{"formula": "hydroxylated monoclinic HfO2(001), with 7.6 bridging OH per nm²", "case": "F atom (bonded to 2 Hf of the surface) of reacted NF3 (split into NO (with O from the slab, on O) and 3 × F (on Hf)), coverage 0.95 per nm²", "xc": "r2SCAN ΔSCF on r2SCAN+rVV10 geometries", "remark": "its lab check passed, but had no case like this; other products may be lower", "binding energy E_b of the fluorine 1s level with respect to the vacuum level of the surface without adsorbates (calibrated to one measured line) [eV]": 689.91}